First-principles data

1. GdNiGa2 (Cmmm), (131) surface: r2SCAN work function Φ 3.94 eV
2. CdBeSi2P4 (I-4, tetragonal): HSE06 computed min. direct gap 2.07 eV, computed Eg (with SOC) 2.01 eV, volumetric mass density 3.32 g/cc, ΔE vs. competing phases 51 meV atom⁻¹
3. Ga2ZnSiP4 (I-42m, tetragonal): r²SCAN+rVV10 bulk modulus K 93 GPa
4. orthorhombic ZnAs, gap: HSE06, wavelength: 589, thickness: 500: an independent-particle absorption spectrum (r²SCAN, shifted to HSE06's gap) computed absorption onset relative to the band gap 0.50 eV, refractive index at 589 nm 4.71, double refraction for 589 nm light 0.753
5. BaAuGa (P213), (201) surface: r2SCAN specific surface energy 0.72 J/m2
6. In15Sc16SbS48 (P1, triclinic): HSE06+D3 mean atomic volume 22.3 Å^3/atom
7. BaGa2GeS6 (P1): r2SCAN computed min. direct gap 3.27 eV; vs observed: BaGa2GeS6 (trigonal, R3): band gap 3.26 eV
8. V2Hf3Ge3 (P63/mcm, hexagonal), (0001)-oriented surface: r2SCAN (remark: on (0001), N next to Hf and V, H to Hf) ΔE‡_diss(NH3*, r²SCAN) 0.57 eV, DFT-r2SCAN transition-state energy for bond cleavage in NH3 -0.462 eV, r²SCAN co-adsorption energy of adjacent NH3 fragments -3.11 eV
9. Tl2ZnSnS4 (I-42m): r²SCAN+rVV10 magnetization M 0.00 μ_B/atom
10. BaMgO2 (P3121), ion: H, by: interstitial, directions: 1: a learned potential (on structures that it relaxed and DFT didn't) lowest barrier to long-range interstitial H migration from a machine-learned interatomic potential 0.58 eV
11. ZrSc3N3 (I-43m, cubic): r2SCAN bulk modulus K 165 GPa
12. TaAgK2Te4 (Fddd, orthorhombic): r²SCAN+rVV10 heat of formation -0.71 eV per atom
13. ReTi7Pb8O24 (Pm-3m, cubic): HSE06 heat of formation -2.20 eV per atom
14. PbSi3 (P-4m2, tetragonal): r²SCAN+rVV10 mean atomic volume 24.1 Å^3/atom
15. NiMo2Sb (C2/m, monoclinic): r2SCAN heat of formation 0.17 eV per atom
16. Pb6O10B3Br (Pbcm, orthorhombic), (1 1 0)-oriented surface: r²SCAN+rVV10 E_vac − E_VBM 5.53 eV
17. epsilon1-Cu3Ge (Pmmn, orthorhombic), (1 0 0)-oriented surface: the study of adsorption in HSE06+D4 (starting from r²SCAN's structures) S* adsorption energy ΔE_ads (hybrid DFT, HSE06+D4) -0.771 eV
18. Sr3V2O8 (R-3m): r2SCAN volumetric mass density 4.48 g/cc, ΔE vs. competing phases -89 meV atom⁻¹, cohesive energy of the solid 5.99 eV per atom
19. HfScN (P3m1, trigonal), (10-11)-oriented surface: r2SCAN specific surface energy 1.53 J/m2
20. InPdMg (F-43m, cubic), (1 1 0)-oriented surface: r²SCAN+rVV10 work function Φ 4.07 eV
21. AuCsTe2Se (C2/c, monoclinic): r²SCAN+rVV10 mean atomic volume 35.6 Å^3/atom
22. AgGaTeS (Cc): G0W0@r²SCAN (with r²SCAN's spin-orbit coupling added) minimum vertical band gap from one-shot GW with spin-orbit coupling 1.65 eV, computed direct QP gap minus fundamental QP gap (G_0W_0, SOC included) 0.00 eV
23. Bi2TeO6 (Cmce): HSE06+D3 magnetization M 0.00 μ_B/atom
24. NbRbSBr4 (C2, monoclinic), (1 0 0)-oriented surface: r2SCAN specific surface energy 0.04 J/m2